Computed values

DD-r2SCAN predicts that a vacancy of Zn next to interstitial H in wurtzite ZnO (P63mc) (in its lowest form at each charge) (remark: not checked against measurements) has a minimum eigenvalue of the elastic dipole tensor P(q = -1), electron chemical potential at the VBM (positive for a defect that expands the host) of -1.8 eV, an intermediate principal double-force moment of the defect (elastic dipole, positive = expansive), charge -1, Fermi level at the top of the valence band of -0.7 eV and a P1 in the -1 charge state for EF = Ev (elastic dipole principal values ordered P1 ≥ P2 ≥ P3, positive for dilatation of the crystal) of -0.1 eV.